anatase TiO2 (I41/amd), Ag migration by the interstitial mechanism, path: the lowest for long-range travel, charge +2 by r²SCAN (remark: the supercell may bias an open shell's anisotropy; not checked against measurements) → diffusion barrier at -1.5% volume change under isotropic (hydrostatic) strain 1.082 eV, diffusion barrier at +1.5% volume change under isotropic (hydrostatic) strain 0.924 eV, Em at -2% biaxial (001) in-plane strain 0.893 eV, Em at +2% biaxial (001) in-plane strain 1.054 eV, lowest migration barrier over all orientations with uniaxial stress along [100] giving -1% strain 0.874 eV, lowest migration barrier over all orientations with uniaxial stress along [100] giving +1% strain 0.912 eV
GaP (gallium phosphide), zinc–vacancy pair moving on the gallium sublattice, path: the lowest for long-range travel, charge -4 by r²SCAN (remark: the pair may not be bound; a rival form or path lies close; not checked against measurements) → diffusion barrier at -1.5% volume change under isotropic (hydrostatic) strain 2.036 eV, diffusion barrier at +1.5% volume change under isotropic (hydrostatic) strain 2.027 eV, migration energy at -2% biaxial strain in the (001) plane for the most favorable orientation 1.852 eV, migration energy at +2% biaxial strain in the (001) plane for the most favorable orientation 1.893 eV, lowest migration barrier over all orientations with uniaxial stress along [110] giving -1% strain 1.973 eV, lowest migration barrier over all orientations with uniaxial stress along [110] giving +1% strain 2.003 eV
α-quartz germanium dioxide (P3121, no. 152), sulfur diffusing interstitially, path: the lowest for long-range travel along one line, charge 0 by r²SCAN (remark: a rival form or path lies close; not checked against measurements) → diffusion barrier at -1.5% volume change under isotropic (hydrostatic) strain 1.001 eV, diffusion barrier at +1.5% volume change under isotropic (hydrostatic) strain 1.061 eV, Em at -2% biaxial (001) in-plane strain 0.879 eV, Em at +2% biaxial (001) in-plane strain 1.184 eV, lowest migration barrier over all orientations with uniaxial stress along [100] giving -1% strain 1.023 eV, lowest migration barrier over all orientations with uniaxial stress along [100] giving +1% strain 1.087 eV
bcc tantalum, silver–vacancy pair moving on the tantalum sublattice, path: the lowest for long-range travel by PBEsol (remark: this method missed its lab check) → diffusion barrier at -1.5% volume change under isotropic (hydrostatic) strain 1.051 eV, diffusion barrier at +1.5% volume change under isotropic (hydrostatic) strain 0.989 eV, migration energy at -2% biaxial strain in the (110) plane for the most favorable orientation 0.972 eV, migration energy at +2% biaxial strain in the (110) plane for the most favorable orientation 0.872 eV, lowest migration barrier over all orientations with uniaxial stress along [100] giving -1% strain 1.032 eV, lowest migration barrier over all orientations with uniaxial stress along [100] giving +1% strain 1.025 eV
Ni (nickel), indium–vacancy pair moving on the nickel sublattice, path: the lowest for long-range travel by RPBE (remark: this method missed its lab check) → diffusion barrier at -1.5% volume change under isotropic (hydrostatic) strain 1.214 eV, diffusion barrier at +1.5% volume change under isotropic (hydrostatic) strain 1.146 eV, migration energy at -2% biaxial strain in the (111) plane for the most favorable orientation 1.239 eV, migration energy at +2% biaxial strain in the (111) plane for the most favorable orientation 1.129 eV, lowest migration barrier over all orientations with uniaxial stress along [100] giving -1% strain 1.145 eV, lowest migration barrier over all orientations with uniaxial stress along [100] giving +1% strain 1.125 eV
fluorite calcium fluoride, nickel diffusing interstitially, path: the lowest for long-range travel, charge 0 by r²SCAN (remark: a doubtful electronic state; not checked against measurements) → diffusion barrier at -1.5% volume change under isotropic (hydrostatic) strain 0.526 eV, diffusion barrier at +1.5% volume change under isotropic (hydrostatic) strain 0.679 eV, lowest migration barrier over all orientations with uniaxial stress along [110] giving -1% strain 0.629 eV, lowest migration barrier over all orientations with uniaxial stress along [110] giving +1% strain 0.666 eV
cubic yttrium oxide (Ia-3, no. 206), carbon–vacancy pair moving on the oxygen sublattice, path: the lowest for long-range travel, charge -2 by r²SCAN (remark: a rival form or path lies close; a doubtful electronic state; not checked against measurements) → diffusion barrier at -1.5% volume change under isotropic (hydrostatic) strain 2.350 eV, diffusion barrier at +1.5% volume change under isotropic (hydrostatic) strain 2.193 eV, migration energy at -2% biaxial strain in the (001) plane for the most favorable orientation 2.238 eV, migration energy at +2% biaxial strain in the (001) plane for the most favorable orientation 2.016 eV, lowest migration barrier over all orientations with uniaxial stress along [110] giving -1% strain 2.248 eV, lowest migration barrier over all orientations with uniaxial stress along [110] giving +1% strain 2.203 eV
Au (Fm-3m), Ga migration by the vacancy mechanism, path: the lowest for long-range travel, on Au's site, paired with a vacancy of Au by PBEsol (remark: a rival form or path lies close; this method missed its lab check) → diffusion barrier at -1.5% volume change under isotropic (hydrostatic) strain 0.501 eV, diffusion barrier at +1.5% volume change under isotropic (hydrostatic) strain 0.432 eV, migration energy at -2% biaxial strain in the (111) plane for the most favorable orientation 0.433 eV, migration energy at +2% biaxial strain in the (111) plane for the most favorable orientation 0.411 eV, lowest migration barrier over all orientations with uniaxial stress along [100] giving -1% strain 0.453 eV, lowest migration barrier over all orientations with uniaxial stress along [100] giving +1% strain 0.428 eV
AlAs (aluminum arsenide), hafnium–vacancy pair moving on the aluminum sublattice, path: the lowest for long-range travel, charge -2 by r²SCAN (remark: not checked against measurements) → diffusion barrier at -1.5% volume change under isotropic (hydrostatic) strain 1.866 eV, diffusion barrier at +1.5% volume change under isotropic (hydrostatic) strain 1.801 eV, migration energy at -2% biaxial strain in the (001) plane for the most favorable orientation 1.841 eV, lowest migration barrier over all orientations with uniaxial stress along [110] giving -1% strain 1.830 eV, lowest migration barrier over all orientations with uniaxial stress along [110] giving +1% strain 1.807 eV